crystal & symmetry & system & theory & remark & result \\
\hline
CdGeMg2S4 & Cm & under biaxial strain of +2% in the (001) plane & rev-vdW-DF2 & - & elastic strain energy 6.444 meV atom⁻¹; mean in-plane stress σ∥ (positive = tensile) 2.733 GPa \\
ordered Ba1.5Sr0.5GeO3 & P-3m1 & under biaxial strain of -1% in the (10-10) plane & PET-OMat-S (machine-learned potential) & - & elastic strain energy -0.314 meV atom⁻¹; mean in-plane stress σ∥ (positive = tensile) -0.293 GPa \\
stannite-type Cu2SiTe4Zn & - & uniaxial strain ∥ [110]: +3% & PBEsol & - & elastic strain energy 4.454 meV atom⁻¹; uniaxial stress σ (positive in tension) 1.918 GPa \\
orthorhombic BCr2 & - & under biaxial strain of +1.2% in the (001) plane & SevenNet-l3i5 (machine-learned potential) & - & elastic strain energy 4.475 meV atom⁻¹; mean in-plane stress σ∥ (positive = tensile) 6.217 GPa \\
Ta5V3 & P4/mmm & under biaxial strain of +2% in the (001) plane & PBEsol & doubtful & elastic strain energy 10.60 meV atom⁻¹ \\
AsCoSc2 & Amm2 & under biaxial strain of -1.2% in the (010) plane & MACE-MPA-0 (machine-learned potential) & - & elastic strain energy 2.628 meV atom⁻¹; mean in-plane stress σ∥ (positive = tensile) -2.014 GPa \\
Ba6SiGeO2 & I-42m & +3% uniaxial strain along [110] & r2SCAN & - & elastic strain energy 4.493 meV atom⁻¹; uniaxial stress σ (positive in tension) 1.620 GPa \\
epsilon-Fe & - & uniaxial strain ∥ [1-100]: +1% & PET-OMat-S (machine-learned potential) & - & elastic strain energy 0.952 meV atom⁻¹; uniaxial stress σ (positive in tension) 3.130 GPa \\